{"compound": "dipolar dissociation (DD) channel e⁻ + MgHCl → H⁻ + [MgCl]⁺ + e⁻ (gas phase)", "method": "PBE0-D3(BJ)//ωB97X-D3(BJ)", "remark": "not checked against measurements", "thermochemical threshold energy at 0 K [eV]": 10.00}
{"compound": "ferroelectric orthorhombic hafnia", "system": "Nb replacing Hf (Nb_Hf)", "method": "r2SCAN", "remark": "the spin is unsure", "local moment on the Nb atom (charge -1, in its PAW sphere) [μB]": 1.44, "local moment on the Nb atom (charge -4, in its PAW sphere) [μB]": 0.76}
{"compound": "densified amorphous SiO2", "system": "reaction Si-O + H2O → Si-OH + H-O of one molecule with one Si-O bond, at one 1.62 Å bond picked as typical, with the attacked Si bonded to 4 O, and the leaving O to 2 Si at an angle of 137° to the bond", "method": "PBE0-D3(BJ) on r²SCAN+rVV10 geometries", "remark": "barely checked against measurements; the glass is a bond-switching model; other bonds change too; probably about 0.2 eV too low, to judge by coupled cluster on molecules; includes the molecule's move from another atom, where it may react more easily; the attacked bond doesn't fully break", "activation barrier (from the molecule's lowest state beside the bond) [eV]": 2.03}
{"compound": "Ni5Al3", "space_group": "#65", "system": "Cl replacing Ni (Cl_Ni), Ni(4e) site, setting with a < b", "method": "RPBE + defect scattering theory", "remark": "not checked against measurements", "residual resistivity in the dilute limit (averaged over directions) [μΩ cm per at.%]": 43.4}
{"compound": "Ru(cyclo[C(CHCH3)CHCHCHCH])(dmpd) adsorbed on Ru(10-11)", "system": "dmpd: 2,4-dimethylpentadienyl", "method": "RPBE//rev-vdW-DF2", "remark": "the same calculation in rev-vdW-DF2 missed its lab check; close to its periodic image, so may depend on the cell's size; some starts fell apart, so it may be short-lived", "formation energy (against Ru(s), CH4(g) and H2(g)) [eV]": 15.59}
{"compound": "V_O defect in the interface region of a-HfO2 on a-InGaZn4O7", "system": "6.6 Å from interface 2 in a-InGaZn4O7, coordinated by 1 Ga, 1 In and 2 Zn", "method": "HSE06", "remark": "one site in one model; shallow levels aren't counted; a lower structure may be missing", "stable charge across the gap of amorphous InGaZn4O7 [e]": 2}
{"compound": "Ti(CH2)Cl3 adsorbed at the Al-terminated γ-TiAl(110) surface", "method": "optB88-vdW//rev-vdW-DF2", "remark": "the same calculation in rev-vdW-DF2 missed its lab check", "formation energy (against Ti(s), CH4(g), HCl(g) and H2(g)) [eV]": -4.92}
{"compound": "free pair of neutral carbon and lanthanum atoms", "system": "head-on approach along the lowest potential curve found, at the stated c.m. energy", "method": "scalar-relativistic r²SCAN", "remark": "not checked against measurements", "distance of closest approach (at 300 eV) [Å]": 0.651, "distance of closest approach (at 1000 eV) [Å]": 0.4385, "distance of closest approach (at 3000 eV) [Å]": 0.2799}
{"compound": "third transition state in the aqueous cleavage of the Si-Si bond of SiH3-SiH3 (a cluster model of silicon) by HO2⁻ (keeping its O-O bond)", "system": "3 further explicit waters, etchant at 1 mol/L, associative path; at this point: 2 H transfers", "method": "ωB97M-V/SMD//B3LYP-D4", "intrinsic atomic orbital charge on the central Si [e]": 1.01, "intrinsic atomic orbital charge on the leaving Si [e]": -0.02}
{"compound": "gallium nitride", "space_group": "#186", "system": "threading screw dislocation (TSD), Burgers vector [0001], line along [0001], core structure: double 6 ring, with bonds between like atoms, dipole array with cores 19 Å apart", "method": "r2SCAN", "remark": "not checked against measurements", "smallest bond angle (at the core) [degrees]": 80, "largest bond angle (at the core) [degrees]": 129, "lowest change in an atom's Voronoi volume from the bulk (at the core) [%]": -6.1, "highest change in an atom's Voronoi volume from the bulk (at the core) [%]": 9.3}
{"compound": "reaction Pt(Cp)* → Pt(cyclo[CCHCHCHCH])* + H* on Si-terminated PtSi(011) (axes b < a < c)", "method": "optB88-vdW//rev-vdW-DF2", "remark": "the same calculation in rev-vdW-DF2 missed its lab check; the barrier may be too low, as DFT didn't follow the whole path", "activation barrier from the adsorbed reactant [eV]": 0.87}
{"compound": "free pair of neutral cobalt and ruthenium atoms", "system": "zero of energy at infinitely separated atoms, lowest electronic state obtained", "method": "scalar-relativistic r²SCAN", "remark": "not checked against measurements; r2SCAN's free Co atom has a configuration that isn't the lowest in CCSD(T)", "interaction energy (0.9 Å apart) [eV]": 177.0, "interaction energy (1 Å apart) [eV]": 104.6, "interaction energy (1.1 Å apart) [eV]": 61.51, "interaction energy (1.2 Å apart) [eV]": 35.60, "interaction energy (1.3 Å apart) [eV]": 20.12, "interaction energy (1.4 Å apart) [eV]": 10.92}